Simulation summary

monoclinic Sc$_6$BC (P2/c), m/n superlattice, m = 2, n = 2 / GGA-PBEsol / theoretical density 3.064 g cm⁻³ / average nearest-neighbor distance ⟨d$_{NN}$⟩ 2.520 Å / lattice parameter a 8.648 Å / lattice parameter b 6.875 Å / c-axis length 5.605 Å / β (conventional cell) 107.9 °
orthorhombic HfRhPdAg (Pmmm) / SOGGA / cell volume per atom 15.5 A^3/atom
gamma′-TaCo$_3$ / MS2 / density of states within about 0.4 eV of the Fermi energy 0.613 states/eV per atom
Ir4CoPtNi2 (P-4m2), 1 + 1 superlattice / WC / density of states within about 0.4 eV of the Fermi energy 1.249 states/eV per atom
tetragonal ScTiGa (P4/nmm) / PET-OMat-S (machine-learned potential) / B$_0$ 82 GPa
Hf2CoSb (P21/m) / LDA / computed band gap 0.00 eV
rhombohedral InBiTe$_2$ (R$\bar{3}$m) / HSE / cell volume per atom 33.6 A^3/atom
cubic ScNi$_4$Zn (F$\bar{4}$3m) / HSE / computed band gap 0.00 eV
YSi3 (Cmcm) / HSE / E$_f$ -0.36 eV/atom
tetragonal Pt$_2$Pd$_2$SiGe (P4/nmm), m/n superlattice, m = 2, n = 2 / r²SCAN / theoretical density 12.56 g cm⁻³ / average nearest-neighbor distance ⟨d$_{NN}$⟩ 2.393 Å / lattice parameter a 3.837 Å / c-axis length 12.64 Å / average nearest-neighbor distance around Si (CN = 9) 2.603 Å / average nearest-neighbor distance around Ge (CN = 9) 2.648 Å
trigonal Ni$_4$CuAu (P$\bar{3}$m1), m/n superlattice, m = 2, n = 2 / OFR2 (remark: doubtful: it includes the strain energy of another functional's geometry) / E$_f$ 0.16 eV/atom
tetragonal CsKTl$_2$Pb$_2$ (P4mm) / PET-OMat-S (machine-learned potential) / E$_f$ -0.15 eV/atom